Calculated properties

WC gives Rh on the Be site in beryllium oxide BeO in P4₂/mnm (1 of 16 replaced) a total spin moment per cell of 3 Bohr magnetons and a largest atomic spin magnetic moment of 2.054 Bohr magnetons.

r2SCAN+D3(BJ)-ATM gives Pt on the vanadium site in high-pressure δ-V₂O₅ (doped with 12.5% platinum) a total spin moment per cell of 1 Bohr magnetons and a largest atomic spin magnetic moment of 0.301 Bohr magnetons.

r2SCAN+rVV10 gives a neutral vacancy on the Co sublattice in a sheet of cobalt aluminum chloride CoAlCl₆ (calculated in a cell of 32 atoms) a total spin moment per cell of 3 Bohr magnetons and a largest atomic spin magnetic moment of 0.247 Bohr magnetons.

r2SCAN+D3(BJ) predicts that Si on the N site in Sr₂H₃NO₆ in P6̄2m (doped with 16.7% silicon) has a total spin moment per cell of 0.994 Bohr magnetons and a largest atomic spin magnetic moment of 0.046 Bohr magnetons.

r2SCAN+rVV10 gives Fe on the Cu site (site 2 of 2) in enargite-type Cu₃PSe₄ (1 of 12 replaced) a total spin moment per cell of 3.01 Bohr magnetons and a largest atomic spin magnetic moment of 2.984 Bohr magnetons.

TASK gives a neutral Li interstitial in CsFeMo2O8 in P-3 (36-atom cell) (remark: not the ground state) a total spin moment per cell of 14 Bohr magnetons and a largest atomic spin magnetic moment of 4.165 Bohr magnetons.

DFT-PBEsol predicts that P on the O site (site 3 of 3) in InMoO₄F in C2/m (1 of 16 replaced) has a total spin moment per cell of 1 Bohr magnetons and a largest atomic spin magnetic moment of 0.418 Bohr magnetons.

DFT-PBEsol predicts that Mg substituting for Bi (site 2 of 2) in Bi4V2O11 in P-1 (1 in 8) has a total spin moment per cell of 1 Bohr magnetons and a largest atomic spin magnetic moment of 0.129 Bohr magnetons.

MVS predicts that N substituting for O in LaOH in F-43m (1 in 8) has a total spin moment per cell of 0.995 Bohr magnetons and a largest atomic spin magnetic moment of 0.510 Bohr magnetons.

r2SCAN+rVV10 gives Ag on the Li site in lithium lanthanum iron oxide LiLa₂FeO₆ in R3̄ (1 of 4 replaced) (remark: not the ground state) a total spin moment per cell of 12 Bohr magnetons and a largest atomic spin magnetic moment of 2.494 Bohr magnetons.

DFT-PBEsol predicts that a neutral vacancy on the Cl sublattice (site 1 of 2) in lithium silver lead chloride LiAgPb₂Cl₆ in R3 (calculated in a cell of 40 atoms) has a total spin moment per cell of 1 Bohr magnetons and a largest atomic spin magnetic moment of 0.134 Bohr magnetons.

r2SCAN+rVV10 gives Au on the Zn site in barium zinc oxide Ba₂ZnO₃ in C2/c (1 of 4 replaced) a total spin moment per cell of 1 Bohr magnetons and a largest atomic spin magnetic moment of 0.364 Bohr magnetons.